Calculations on an O atom (bonded to 2 In and 1 Ga; 2.59 Å from the defect) at interstitial H (charge -1; as a hydroxyl; nearest metals Zn at 2.4 Å, Ga at 2.6 Å, In at 2.6 Å, In at 2.9 Å and Zn at 3.2 Å) in amorphous InGaZnO4 with HSE06 on r2SCAN geometries (remark: such values missed their lab check; a learned potential made the glass; it may ionize in a larger cell; metals trap two of the electrons, and in HSE06 such forms are almost never as stable as charge +1; includes a lasting rearrangement of the glass) yield a ¹⁷O C_Q of 2.85 MHz.